When In₂Ga₆AsPSb₆ (Imm2, no. 44) is calculated with DFT (LDA) (remark: doubtful: it includes the strain energy of another functional's geometry), the ΔEf is -0.1 eV atom⁻¹.
We ran LAK on a neutral O interstitial in NiCO3 (R-3c) (40-atom cell, from the pure elements) (remark: not the ground state; doubtful: it includes the strain energy of another functional's geometry) and found that its E_form is 3.9 eV.
When MgCd₃AsSe₂I (P1, no. 1) is calculated with PET-OMat-S (machine-learned potential), the vt (polycrystal) is 1.656 km s⁻¹ and the Debye temperature from elastic wave velocities is 175.0 K.
When Y5TaNbO12 (C2) is calculated with DFT (PBEsol), the electronic density of states near the Fermi level (within about 0.4 eV) is 0.073 states/eV per atom and the energy of mixing ΔE_mix (reference states: Y₅Nb₂O₁₂ and Y₅Ta₂O₁₂, both in space group C2/m) is -1.598 meV/atom.
We ran DFT (r2SCAN) on NbW₂ (P3̄m1, no. 164) and found that its electronic density of states near the Fermi level (within about 0.4 eV) is 0.464 states/eV per atom.
We ran hybrid DFT (HSE06) on the (112̄0) surface of Ga₂Al₃P₅ (R3m, no. 160) (5.8 Å film) and found that its E_surf is 1.0 J/m2.
We ran r2SCAN+rVV10 on a neutral In vacancy in LiInS2 (Pna21) (32-atom cell) and found that its net μ_spin per cell is 1 μ_B and its maximum atom-resolved spin moment is 0.400 μ_B.
When the (010) surface of MgCdO2 (Pmmn) (4.5 Å film) is calculated with DFT (PBEsol), the E_surf is 0.7 J/m2.
When a sheet of Re2SSe3 (P-1) (1 layer) is calculated with HSE06+D3, the nearest-neighbor distance averaged over all atoms is 2.404 Å, the thickness d from the bottommost to the topmost atom is 3.440 Å, the a is 6.507 Å and the b-axis length is 6.642 Å.
We ran HISS on the (10-10) surface of Rb2LiCrBr6 (P-3m1) (12.6 Å film) and found that its CBM depth below vacuum is 3.3 eV.
We ran vdW-DF on a chromium dopant on an iridium site in arsenopyrite-type IrN₂ (1 in 16) (remark: doubtful: the moment doesn't fit the electron count, so bands are partly filled on this k-mesh) and found that its net μ_spin per cell is 2.703 μ_B and its maximum atom-resolved spin moment is 2.374 μ_B.
When Cd substituting for Zn in FeZn2Al6 (P31m) (1 in 12) is calculated with TM (remark: doubtful: it includes the strain energy of another functional's geometry), the energy of substitution is 0.7 eV.